First-principles data

Ge-H bond cleavage in Ge(GeH3)(SiH3)2-H (SiGe cluster model) by aqueous HF2⁻, microsolvated by 3 additional H2O, c(etchant) = 1 mol/L, direct path without an adduct
functional: ωB97M-V/SMD//B3LYP-D4
remark: this method missed its lab check; ωB97M-V's barriers for Ge and SiGe are far above those from measured etch rates
Gibbs energy barrier at 25 °C (largest rise from the reactants or any minimum reached first): 137.0 kJ/mol
log10 of the Eyring rate per bond in s⁻¹ (25 °C, 1 mol/L of etchant): -11.2
log10 of the second-order Eyring rate constant per bond in L mol⁻¹ s⁻¹ (25 °C, dilute limit): -11.2

the aqueous cleavage of the Si-Si bond of SiH(SiH3)2-SiH3 (a cluster model of silicon) by OH⁻, 1 further explicit water, etchant at 1 mol/L, associative path
functional: r2SCAN-D4/SMD//B3LYP-D4
remark: this method missed its lab check; with so few waters the barrier may be far off
Gibbs energy barrier at 25 °C (largest rise from the reactants or any minimum reached first): 33.8 kJ/mol
log10 of the Eyring rate per bond in s⁻¹ (25 °C, 1 mol/L of etchant): 6.9

cleavage of the Hf–O bond by H3PO4 in water for the Hf(OH)3-OHf(OH)3 cluster model of HfO2, 1 further explicit water, 1 mol/L etchant, metal-first pathway (the new group binds the metal first)
functional: r2SCAN-D4/SMD//B3LYP-D4
remark: this method missed its lab check; the metal has fewer neighbors than in many solids, so may react far more easily than its film; the metal may hold too few waters; ωB97M-V's barriers on metals are below measured ones; forms with a further bridge, which can be much lower, were left out
Gibbs energy barrier at 25 °C (largest rise from the reactants or any minimum reached first, even off the path): 53.2 kJ/mol
log10 of the Eyring rate per bond in s⁻¹ (25 °C, 1 mol/L of etchant): 3.5

the aqueous oxidation of the Si-Si bond of Si(OH)3-SiH2SiH3 (a cluster model of silicon) by HO2⁻, 3 further explicit waters, etchant at 1 mol/L, multistep oxidation
functional: PBE0-D3(BJ)/SMD//B3LYP-D4
remark: this method missed its lab check
Gibbs energy barrier at 25 °C (largest rise from the reactants or any minimum reached first): 42.5 kJ/mol
log10 of the Eyring rate per bond in s⁻¹ (25 °C, 1 mol/L of etchant): 5.3

the aqueous cleavage of the Si-O bond of Si(OSiH3)(OH)2-OH (a cluster model of SiO2) by HF with HCl, 3 further explicit waters, etchant at 1 mol/L, its parts already together, associative path
functional: r2SCAN-D4/SMD//B3LYP-D4
remark: this method missed its lab check
Gibbs energy barrier at 25 °C (largest rise from the reactants or any minimum reached first): 52.4 kJ/mol
log10 of the Eyring rate per bond in s⁻¹ (25 °C, 1 mol/L of preassociated etchant): 3.6

aqueous cleavage of the Si-O bond of SiF-O at a bridgehead of the cage Si(OSiH2O)3SiH (a cluster model of SiO2) by F⁻, extra explicit waters: 3, etchant: 1 M, mechanism: associative, path: alternative to the lowest found
functional: LC-ωPBE-D3(BJ)/SMD//B3LYP-D4
remark: this method missed its lab check
Gibbs energy barrier at 25 °C (largest rise from the reactants or any minimum reached first): 59.8 kJ/mol

Si-O scission of Si(C6H5)(OH)2-OSiH3 by H2O in pure water, modelling a low-k film or a silane-derived monolayer, alt. to lowest path found, associative mechanism, pure H₂O, 3 additional explicit H₂O
functional: ωB97M-V/SMD//B3LYP-D4
remark: this method missed its lab check
Gibbs energy barrier at 25 °C (largest rise from the reactants or any minimum reached first): 89.2 kJ/mol

aqueous oxidation of the Si-Sb bond of SiF3-SbH2 (a cluster model of antimony-doped silicon) by peracetic acid, 3 more waters included explicitly, 1 mol dm⁻³ etchant, oxidation proceeds stepwise
functional: r2SCAN-D4/SMD//B3LYP-D4
remark: this method missed its lab check
Gibbs energy barrier at 25 °C (largest rise from the reactants or any minimum reached first): 32.4 kJ/mol
log10 of the Eyring rate per bond in s⁻¹ (25 °C, 1 mol/L of etchant): 7.1

cleavage of Si-O in SiH(GeH3)2-OH by OH⁻ in water, SiH(GeH3)2-OH being a cluster model of SiGe, plus 3 explicit H2O, etchant conc. 1 M, proceeding associatively
functional: r2SCAN-D4/SMD//B3LYP-D4
remark: this method missed its lab check
Gibbs energy barrier at 25 °C (largest rise from the reactants or any minimum reached first): 56.9 kJ/mol
log10 of the Eyring rate per bond in s⁻¹ (25 °C, 1 mol/L of etchant): 2.8

hydrolytic cleavage of the silicon–nitrogen bond of the SiBN model compound SiF3-NHBH2 by H2O in an aqueous medium, extra explicit H2O: 3, medium: pure water, mechanism: associative
functional: ωB97M-V/C-PCM//B3LYP-D4
remark: this method missed its lab check; ωB97M-V's Si-N barriers are far below those from measured etch rates
Gibbs energy barrier at 25 °C (largest rise from the reactants or any minimum reached first): 60.4 kJ/mol
log10 of the Eyring rate per bond in s⁻¹ (25 °C, in pure water): 2.2

In-As bond oxidation in an aqueous medium with Cl2 as the oxidizing agent (InAs represented by an In(OH)2(H2O)-AsH2 cluster), 3 more waters included explicitly, 1 mol dm⁻³ etchant, oxidation proceeds stepwise
functional: PBE0-D3(BJ)/SMD//B3LYP-D4
remark: this method missed its lab check; another path, with a much lower barrier, may be taken instead; rough, as its top isn't a saddle; the metal has fewer neighbors than in many solids, so may react far more easily than its film; the metal may hold too few waters; ωB97M-V's barriers on metals are below measured ones
Gibbs energy barrier at 25 °C (largest rise from the reactants or any minimum reached first): 5.6 kJ/mol
log10 of the Eyring rate per bond in s⁻¹ (25 °C, 1 mol/L of etchant): 11.8

Ge-O bond breaking by acid hydrolysis (H3O⁺, aqueous) in the Ge(OH)-OGeOH cluster model of GeO, extra explicit waters: 3, etchant: 1 M, mechanism: associative, path: alternative to the lowest found
functional: r2SCAN-D4/SMD//B3LYP-D4
remark: this method missed its lab check
Gibbs energy barrier at 25 °C (largest rise from the reactants or any minimum reached first): 28.8 kJ/mol